Calculated properties

VMoTe4 (P2/m) by DFT-PBEsol → calculated band gap Eg 0.0 eV